Simulation summary

| compound | case | theory | remark | result |
|---|---|---|---|---|
| (101) surface of α-cristobalite SiO2 with 4.9 Q³ silanols per nm² | reaction O-SnMe3* + NH3 → O-SnMe2(NH2)* + CH4 (co-reactant's ligand exchange; following O-H* + SnMe4 → O-SnMe3* + CH4; the grafted Sn is bonded to one O of the surface), 1.63 nm² cell | HSE06-D3(BJ)//r²SCAN+rVV10 with a CCSD(T) cluster correction | r2SCAN+rVV10 missed its lab check on barriers; a higher saddle may lie on the way | E(TS) − E(adsorbed reactants) 1.88 eV; ΔETS (vs. separated reactants) 1.28 eV; Eb,rev (largest rise from a minimum to a transition state) 1.93 eV |
| H-terminated Ge(110) (one H per surface Ge atom) | etch step (*Ge)(*GeH)2GeCl + HCl(g) → (*GeH)2GeCl2 + *GeH (HCl breaking the Ge-Ge back bond), 1.36 nm² cell | r²SCAN+rVV10 | this method missed its lab check on barriers | E(TS) − E(adsorbed reactants) 1.94 eV; ΔETS vs. isolated reactants 1.71 eV; reverse barrier 1.81 eV |